First-principles data

SrMoON2 (space group P21/c) by r²SCAN shifted to the HSE06 gap → refractive index for 589 nm light polarised at an angle of 18° to the a-axis 3.07, refractive index (589 nm, 63° from c) 3.16, refractive index along the b axis at 589 nm 3.19
MgCoO2 (space group P21/m) by r²SCAN+U shifted to the HSE06 gap → refractive index for 589 nm light polarised at an angle of 43° to the a-axis 1.93, refractive index (589 nm, 23° from c) 1.95, refractive index along the b axis at 589 nm 1.96
HgBr2 (space group P-3m1) by r²SCAN+rVV10 shifted to the HSE06 gap → n(E ⊥ c) at 589 nm 2.36, real part of the refractive index for E ∥ c at 589 nm 2.34; vs observed: HgBr2 (Cmc21): refractive index 2.095 (at 589 nm, greatest principal value)
C₁₀H₁₂Br₂O₂ (space group P1̄, triclinic) by r²SCAN+rVV10 shifted to the HSE06 gap → refractive index for 589 nm light polarised at an angle of 23° to the a-axis 1.69, refractive index (589 nm, 22° from c) 1.90, index of refraction at 589 nm along a principal axis tilted 22° from b 2.03
LiBaLaTe3 (space group Cmcm) by r²SCAN+rVV10 shifted to the HSE06 gap → refractive index for 589 nm light polarised parallel to the a-axis 3.02, refractive index along the b axis at 589 nm 2.86, real part of the refractive index for E ∥ c at 589 nm 2.89
Ba3 O6 Sb2 (space group C2/m, monoclinic) by r²SCAN shifted to the HSE06 gap → refractive index (589 nm, 23° from c) 2.22, refractive index along the b axis at 589 nm 2.31, refractive index for 589 nm light polarised at an angle of 38° to the a-axis 2.51
Cl3 Na1 Zn1 (space group C2/c, monoclinic) by r²SCAN+rVV10 shifted to the HSE06 gap → refractive index (589 nm, 3° from c) 1.66, refractive index along the b axis at 589 nm 1.67, refractive index at 589 nm nearly normal to the bc plane 1.67
Cm2Br3 (space group C2/m) by r²SCAN+rVV10 shifted to the HSE06 gap → refractive index (589 nm, 11° from c) 2.45, refractive index along the b axis at 589 nm 2.74, refractive index for 589 nm light polarised at an angle of 39° to the a-axis 2.72